Calculated properties

gaseous MoO(acac)2 (name: bis(acetylacetonato)oxomolybdenum) was studied in G0W0@ωB97X-D3(BJ)//ωB97X-D3(BJ) (remark: not checked against measurements), where its negative of the energy of occupied level 1 relative to vacuum, counted from the highest, degenerate levels grouped equals 6.1 eV, its negative of the energy of occupied level 2 relative to vacuum, counted from the highest, degenerate levels grouped equals 8.8 eV, its negative of the energy of occupied level 3 relative to vacuum, counted from the highest, degenerate levels grouped equals 9.0 eV, its negative of the energy of occupied level 4 relative to vacuum, counted from the highest, degenerate levels grouped equals 10.0 eV, its negative of the energy of occupied level 5 relative to vacuum, counted from the highest, degenerate levels grouped equals 10.4 eV and its negative of the energy of occupied level 6 relative to vacuum, counted from the highest, degenerate levels grouped equals 10.7 eV.

gaseous P(OEt)3 (name: triethoxyphosphine) was studied in G0W0@ωB97X-D3(BJ)//ωB97X-D3(BJ), where its negative of the energy of occupied level 1 relative to vacuum, counted from the highest, degenerate levels grouped equals 9.1 eV, its negative of the energy of occupied level 2 relative to vacuum, counted from the highest, degenerate levels grouped equals 10.6 eV, its negative of the energy of occupied level 3 relative to vacuum, counted from the highest, degenerate levels grouped equals 11.0 eV, its negative of the energy of occupied level 4 relative to vacuum, counted from the highest, degenerate levels grouped equals 11.3 eV, its negative of the energy of occupied level 5 relative to vacuum, counted from the highest, degenerate levels grouped equals 11.8 eV and its negative of the energy of occupied level 6 relative to vacuum, counted from the highest, degenerate levels grouped equals 12.2 eV.